Simulation summary

Formula & Symmetry & System & Theory & Remark & Result \\
\hline
α-KrF2 & I4/mmm & - & the Bethe-Salpeter equation for an X-ray absorption spectrum (on r2SCAN's bands) & - & BSE absorption cross-section at the first F K-edge peak 3.31 Mb \\
Zn$_2$AuAg & I$\bar{4}$m2 & - & r²SCAN & - & net transport spin polarization along the majority-spin direction 0.00 %; minimum plasma energy ħω_p over all directions 5.50 eV; maximum directional plasma frequency ω$_p$,max 8.50 eV; ρ × λ 12.0 10⁻¹⁶ Ω m²; ρλ figure of merit along the optimum axis 10.1 10⁻¹⁶ Ω m²; ρλ along the worst axis 19.2 10⁻¹⁶ Ω m² \\
KNaAl2Sb8 & Pmn21 & temperature: 300 & r2SCAN+rVV10 & - & lattice thermal conductivity along [001] at 300 K obtained by solving the BTE with r2SCAN force constants 0.47 W/(m K) \\
Sc3GaB & Pm-3m & (110) surface & GGA-PBEsol & - & E$_{vac}$ − E$_F$ 2.96 eV \\
Pt$_3$V$_2$MgGe$_3$ & Imm2 & - & SCAN & - & cell volume per atom 16.8 Å³/atom \\
SnMg$_2$As$_2$ & P$\bar{3}$m1 & carriers: holes & HSE06 with spin-orbit coupling where it matters, at 300 K & - & HSE06 hole DOS mass 0.17 m0 \\
Sn$_2$HfO$_6$ & Pnnm & - & r²SCAN & - & crystallographic density D$_x$ 7.70 g cm⁻³; decomposition energy (negative if stable) 17 meV/atom; cohesive energy per atom 5.82 eV atom⁻¹ \\
InCl & Fm$\bar{3}$m & (111) facet & r2SCAN+rVV10 & perhaps lowered by a distortion & specific surface energy 0.12 J m⁻² \\
Ga2Te5 & Pnnm & - & AMSET without the carriers' screening of phonons (r2SCAN's bands fitted to HSE06's, with spin-orbit coupling) & - & polar optical phonon (POP) fraction of intrinsic hole scattering at 600 K 90 %; AMSET peak σS² along the most favorable axis divided by σS² along the least favorable axis at equal p-type doping and 600 K 522.5; maximum p-type power factor along the best axis at 600 K from AMSET 29.4 μW/(cm K²); p-type conductivity at p = 10¹⁹ cm⁻³ and 600 K (AMSET) 11 S/cm; hole drift mobility μ computed using AMSET at a carrier density of 10¹⁹ cm⁻³ and 600 K 7 cm² V⁻¹ s⁻¹ \\
BaMgSn2O6 & C2/m & - & r²SCAN & - & theoretical E$_g$ 3.59 eV \\
Sn$_2$Gd$_2$O$_7$ & Fd$\bar{3}$m & - & HSE06, on the structure from r2SCAN, of the electrons alone, at long wavelengths & - & birefringence magnitude 0.000; refractive index 1.984 \\
BaPdF6 & R-3m & wavelength: 193 & HSE & - & refractive index n at 193 nm from the HSE06 band structure 2.01; HSE06 birefringence at 193 nm 0.204 \\
Al$_6$Co$_5$Fe$_5$Si$_4$ & I$\bar{4}$ & spin-orbit: if heavy & phonons alone in r2SCAN, at 300 K & - & phonon-limited electrical resistivity at 300 K (r2SCAN, including any spin-orbit correction) 2.48 uOhm cm; electron mean free path λ at 300 K (r2SCAN, with any SOC correction) 118.8 nm \\
LiNiCrP$_2$O$_8$ & Cm & - & r2SCAN+U & - & G 79 GPa; Young's modulus of elasticity 196 GPa \\
MgLi$_4$Te$_3$ & R$\bar{3}$m & - & G0W0 from r2SCAN (with r2SCAN's spin-orbit coupling added) & - & theoretical direct bandgap E$_g$,dir (G0W0 with SOC) 3.90 eV; theoretical minimum direct gap minus fundamental gap from G0W0 with spin-orbit coupling 0.44 eV \\
MgGeN2 & Pca21 & - & HSE & - & phonon thermal conductivity in the direction of highest conductivity at 300 K from HSE06 Boltzmann transport calculations 50.44 W/(m K) \\